Computed values

an Al2B2N3P(010) slab [Cm, monoclinic] (5.4 Å thick) was studied in PBEsol, where its mean distance to the nearest neighbour equals 1.556 Å, its distance between the film's outermost nuclei equals 5.648 Å and its shortest distance between two atoms equals 1.337 Å.
Within PBE, the (100) surface of W2FeB2 [Immm] (7.9 Å film) is found to have a mean distance to the nearest neighbour of 2.079 Å, a distance between the film's outermost nuclei of 6.667 Å and a shortest distance between two atoms of 1.624 Å.
Within PBEsol, a two-dimensional crystal of ScSb2Se4Br is found to have a mean distance to the nearest neighbour of 2.629 Å, a height between the outermost atoms of 5.383 Å, a lattice constant a of 3.895 Å, a lattice constant b of 17.80 Å and a mean distance from Sc to its 6 nearest neighbours of 2.696 Å.
Within LDA, the (110) surface of MoSi2-type Hf2Cu [I4/mmm] (6.6 Å film) is found to have a mean distance to the nearest neighbour of 2.673 Å, a distance between the film's outermost nuclei of 4.281 Å and a shortest distance between two atoms of 2.658 Å.
a Cu3Au-type Ir3Nb(111) slab (6.8 Å thick) was studied in PBE, where its mean distance to the nearest neighbour equals 2.706 Å, its distance between the film's outermost nuclei equals 4.423 Å and its shortest distance between two atoms equals 2.691 Å.
an AlGaYN3(100) slab [P21, monoclinic] (10.2 Å thick) was studied in PBE, where its mean distance to the nearest neighbour equals 1.943 Å, its distance between the film's outermost nuclei equals 8.609 Å and its shortest distance between two atoms equals 1.817 Å.
Within PBE, an InLa6Mg(010) slab [Cm, monoclinic] (7.5 Å thick) is found to have a mean distance to the nearest neighbour of 3.373 Å, a distance between the film's outermost nuclei of 5.676 Å and a shortest distance between two atoms of 3.274 Å.
A (11-20) film of CdZnS2 (about 8 Å thick (on the ordered crystal's own axes), with O for the outermost S) was studied in PBEsol, where its mean distance to the nearest neighbour equals 2.154 Å, its height between the outermost atoms equals 5.909 Å and its distance from a replaced site to the nearest atom of the rest of the film equals 1.862 Å.
A two-dimensional crystal of P-aurous bromide (4 layers thick) was studied in r2SCAN+D3(BJ), where its mean distance to the nearest neighbour equals 2.477 Å, its height between the outermost atoms equals 22.96 Å and its mean spacing of the layers equals 6.322 Å.
Within PBEsol, a Cu2Co(11-20) slab [P-3m1, trigonal] (5.0 Å thick) is found to have a mean distance to the nearest neighbour of 2.378 Å, a distance between the film's outermost nuclei of 3.665 Å and a shortest distance between two atoms of 2.299 Å.
Within PBE, the (10-10) surface of FePd (iron palladium) [R-3m, rhombohedral] (3.9 Å thick) is found to have a mean distance to the nearest neighbour of 2.499 Å, a distance between the film's outermost nuclei of 2.910 Å and a shortest distance between two atoms of 2.338 Å.
a Bh PtCo(11-20) slab [P-6m2, hexagonal] (6.7 Å thick) was studied in PBEsol, where its mean distance to the nearest neighbour equals 2.463 Å, its distance between the film's outermost nuclei equals 5.301 Å and its shortest distance between two atoms equals 2.365 Å.
a CuAuSb2(10-10) slab [P-3m1, trigonal] (11.1 Å thick) was studied in PBEsol, where its mean distance to the nearest neighbour equals 2.640 Å, its distance between the film's outermost nuclei equals 9.648 Å and its shortest distance between two atoms equals 2.597 Å.
Within PBEsol, a rock-salt niobium(IV) carbide(001) slab (4.4 Å thick) is found to have a mean distance to the nearest neighbour of 2.127 Å, a distance between the film's outermost nuclei of 2.236 Å and a shortest distance between two atoms of 2.127 Å.
an AlWN2(11-20) slab [P3m1, trigonal] (7.4 Å thick) was studied in PBEsol, where its mean distance to the nearest neighbour equals 1.880 Å, its distance between the film's outermost nuclei equals 6.137 Å and its shortest distance between two atoms equals 1.815 Å.
The (100) surface of TiTaSiGe [Pmmn] (7.2 Å film) was studied in PBE, where its mean distance to the nearest neighbour equals 2.556 Å, its distance between the film's outermost nuclei equals 5.905 Å and its shortest distance between two atoms equals 2.439 Å.